CCHCHCHCHC_ads on platinum (111) by rev-vdW-DF2 -> shortest interfacial C–Pt bond, adsorbate C to surface Pt 2.00 angstrom, largest C-C bond length inside the adsorbate 1.42 angstrom